Simulation summary

We ran DFT-r2SCAN on Ca2Cu3Ga4Si (space group P-4m2) and found that its electron occupation of the 3d subshell per copper atom is 9.7, its Cu 3d-band center vs. EF (occupied states) is -3.37 eV, its electron occupation of the 4s subshell per gallium atom is 1.3, its Ga 4s-band center vs. EF (occupied states) is -6.45 eV, its electron occupation of the 4p subshell per gallium atom is 2.6 and its Ga 4p-band center vs. EF (occupied states) is -2.98 eV.